Cu/Rh(2 ML)/Ru(0001) (single adatom, pseudomorphic film) by RPBE (remark: not checked against measurements; the program warned about an electronic state; the added element's arrangement is assumed) → hopping diffusion barrier in the easiest direction 0.099 eV
a single N adatom on W(110) by RPBE (remark: the same calculation in r2SCAN+rVV10 missed its lab check on barriers) → hopping diffusion barrier in the easiest direction 0.586 eV
single Co adatom on Cu(100) with 0.25 ML Si substituted into the top layer by PBEsol (remark: not checked against measurements; the adatom is metastable, as it's lower once it enters or rearranges the surface; the added element's arrangement is assumed) → hopping diffusion barrier in the easiest direction 1.348 eV, barrier for exchange with a surface atom 0.120 eV
a single Mo adatom on Co(0001) with Si in a quarter of its top layer by r²SCAN+rVV10 (remark: not checked against measurements; the added element's arrangement is assumed) → hopping diffusion barrier in the easiest direction 0.151 eV
single Co adatom on a 1-ML pseudomorphic Ag overlayer on Mo(110) by r²SCAN+rVV10 (remark: not checked against measurements; the clean slab's structure differs between functionals; the added element's arrangement is assumed) → hopping diffusion barrier in the easiest direction 0.286 eV, barrier for exchange with a surface atom 0.866 eV
a single Ir adatom on Ta(110) under 3% of biaxial tension by r²SCAN+rVV10 (remark: not checked against measurements; the program warned about an electronic state) → hopping diffusion barrier in the easiest direction 0.837 eV